crystal & symmetry & method & result \\
\hline
NaEr(SO4)2 & P21/m & r2SCAN & nearest neighbours (S–O) 1.45 Å; nearest neighbours (Er–O) 2.23 Å; nearest neighbours (Na–O) 2.27 Å \\
Zr3Ti2Co3 & Cmcm & r2SCAN & nearest neighbours (Ti–Co) 2.31 Å; nearest neighbours (Zr–Co) 2.68 Å \\
PbWO4I & C2/m & r2SCAN+rVV10 & nearest neighbours (W–O) 1.77 Å; nearest neighbours (Pb–O) 2.31 Å; nearest neighbours (I–I) 2.68 Å \\
LiTl3In2I6 & C2/m & r2SCAN+rVV10 & nearest neighbours (Li–I) 3.03 Å; nearest neighbours (In–I) 3.39 Å; nearest neighbours (Tl–I) 3.40 Å \\
BaNi2Sc8O15 & Cmc21 & r2SCAN+U & nearest neighbours (Sc–O) 2.02 Å; nearest neighbours (Ni–O) 2.07 Å; nearest neighbours (Ba–O) 2.78 Å \\
CePdI6 & P-31m & r2SCAN+rVV10 & nearest neighbours (Pd–I) 2.84 Å; nearest neighbours (Ce–I) 3.01 Å \\
K2ScPuO4 & P2/m & r2SCAN & nearest neighbours (Sc–O) 2.15 Å; nearest neighbours (Pu–O) 2.35 Å; nearest neighbours (K–O) 2.70 Å \\
Hf4Ti2Al3N3 & C2/c & r2SCAN & nearest neighbours (Ti–N) 2.13 Å; nearest neighbours (Hf–N) 2.21 Å; nearest neighbours (Al–Al) 2.86 Å \\
ScFeRh4Ga2 & P4/mmm & r2SCAN & nearest neighbours (Fe–Rh) 2.59 Å; nearest neighbours (Rh–Ga) 2.59 Å; nearest neighbours (Sc–Rh) 2.68 Å \\
Y4AlSi4 & C2/m & r2SCAN & nearest neighbours (Si–Si) 2.44 Å; nearest neighbours (Al–Si) 2.66 Å; nearest neighbours (Y–Si) 2.95 Å \\
Pt8Zn2Ga & C2/m & r2SCAN & nearest neighbours (Pt–Ga) 2.61 Å; nearest neighbours (Pt–Zn) 2.63 Å \\
SrFeN3 & Cmcm & r2SCAN & nearest neighbours (N–N) 1.23 Å; nearest neighbours (Fe–N) 1.80 Å; nearest neighbours (Sr–N) 2.69 Å \\
C10H14CuN2O7S2 & P-1 & r2SCAN+rVV10 & nearest neighbours (H–O) 0.97 Å; nearest neighbours (H–C) 1.08 Å; nearest neighbours (N–C) 1.34 Å; nearest neighbours (O–S) 1.46 Å; nearest neighbours (C–S) 1.77 Å; nearest neighbours (Cu–O) 1.96 Å \\
La3In & P63/mmc & r2SCAN & nearest neighbours (La–La) 3.38 Å; nearest neighbours (La–In) 3.44 Å \\
Li3Cr2(PO4)2F2 & P-1 & r2SCAN+U & nearest neighbours (P–O) 1.53 Å; nearest neighbours (Li–F) 1.86 Å; nearest neighbours (Cr–F) 1.92 Å; nearest neighbours (Cr–O) 1.98 Å \\
Cs2Cu2PdBr6 & C2/m & r2SCAN+rVV10 & nearest neighbours (Cu–Br) 2.33 Å; nearest neighbours (Pd–Br) 2.47 Å; nearest neighbours (Cs–Pd) 3.49 Å \\
Sr5Au2Sn & I4/mcm & r2SCAN & nearest neighbours (Au–Au) 2.88 Å; nearest neighbours (Sr–Au) 3.28 Å; nearest neighbours (Sr–Sn) 3.56 Å \\
K2Au(IO3)5 & Cmc21 & r2SCAN & nearest neighbours (I–O) 1.80 Å; nearest neighbours (Au–O) 1.99 Å; nearest neighbours (K–O) 2.76 Å \\
K2LiAgTe2 & Ibam & r2SCAN+rVV10 & nearest neighbours (Li–Te) 2.85 Å; nearest neighbours (Ag–Te) 2.92 Å; nearest neighbours (K–Ag) 3.50 Å \\
Li3Fe2O6 & C2/m & r2SCAN+U & nearest neighbours (Fe–O) 1.84 Å; nearest neighbours (Li–O) 1.92 Å \\
Nb2VFe5B2 & P4/mbm & r2SCAN & nearest neighbours (Fe–B) 2.08 Å; nearest neighbours (V–Fe) 2.46 Å; nearest neighbours (Nb–B) 2.48 Å \\
ZrTeS4 & Pmn21 & r2SCAN+rVV10 & nearest neighbours (Zr–S) 2.58 Å; nearest neighbours (Te–S) 2.62 Å \\
RbRhTeO6 & P312 & r2SCAN & nearest neighbours (Te–O) 1.94 Å; nearest neighbours (Rh–O) 1.96 Å; nearest neighbours (Rb–O) 2.90 Å \\
CsKSnTe2Se & P-1 & r2SCAN+rVV10 & nearest neighbours (Sn–Se) 2.49 Å; nearest neighbours (Sn–Te) 2.70 Å; nearest neighbours (K–Se) 3.31 Å; nearest neighbours (Cs–Se) 3.63 Å \\